compound & symmetry & case & functional & lowest zone-centre optic mode frequency (negative when imaginary) [1/cm] \\
\hline
InBi & P4/nmm & -2.4% uniaxial strain along [001] & PBE+D3(BJ) & 51.22 \\
orthorhombic Cs2Pt3S2Se2 & No. 42 & - & GGA-PBEsol & 45.81 \\
monoclinic Sc4YN5 & No. 12 & - & PET-MAD-S 1.6+D3(BJ) (machine-learned potential) & 178.9 \\
HfTa3C4 & Pm-3m & - & GGA-PBEsol & 156.9 \\
BP & - & 2D sheet & PET-OMAD-S+D3(BJ) (machine-learned potential) & 323.2 \\
trigonal K3Sb2Cl9 & No. 150 & - & LDA & -59.02 \\
HfSSe & - & sheet, -0.8% uniaxial strain along a shortest lattice vector & LDA & 51.53 \\
2H-Ge & - & [11-20]–[0001] shear strain: +2.4% & r²SCAN & 54.36 \\